- amorphous In5Se55Te40: r2SCAN+rVV10 E_form 0.013 eV/atom